We ran r2SCAN meta-GGA on KYSn2O6 [Amm2, no. 38] (external pressure of 5 GPa) and found that its calculated electronic band gap is 2.6 eV.
When Bi2FeAlO6 [R3, no. 146] is calculated with DFT (PBE) (remark: not the ground state; doubtful), the electron effective mass m* is 7.57 m_e.
We ran DFT (PBEsol) on TiPt7Si5Ge3 [Pm, no. 6] (+1.5% uniaxial deformation along [100]) and found that its lattice parameter along the a axis is 6.139 Å, its unit cell dimension b is 3.614 Å, its lattice parameter c is 11.17 Å, its ρ_calc is 11.87 g/cm3, its mean nearest-neighbour (NN) spacing is 2.461 Å and its shortest bond length from Pt to its first coordination sphere is 2.384 Å.
When MoCoSi [F-43m] is calculated with r2SCAN meta-GGA, the magnetic moment per atom is 0.3 μB/atom.
When AgRu3 [Pm-3m, no. 221] is calculated with DFT (PBEsol), the compression modulus is 265 GPa.
We ran PBE+D3(BJ)-ATM on rutile GeO2 [P42/mnm] (-1% biaxial strain in the (001) plane) and found that its orientationally averaged effective hole mass (harmonic average) is 1.316 m_e, its E_strained − E_unstrained is 2.051 meV per atom and its half-trace of the in-plane stress tensor (compression negative) is -3.569 GPa.
When Ti3Pt3Ge2Si [I-4m2] (+1.5% biaxial strain in the (001) plane) is calculated with DFT (PBE), the atomic volume is 18 Å³ per atom.
When MoReS3Se [Pm, no. 6] (+2% equibiaxial strain in (001)) is calculated with DFT (PBE), the DOS near EF (about ±0.4 eV) is 0.446 states/eV per atom.